## Ge2TeSe (R3m), Te vacancy
r2SCAN+rVV10 with HSE06 band edges results
(0/-) defect level above the top of the valence band: 0.01 eV
(0/-) defect level below the bottom of the conduction band: 0.44 eV
(-/2-) defect level above the top of the valence band: 0.04 eV
(-/2-) defect level below the bottom of the conduction band: 0.41 eV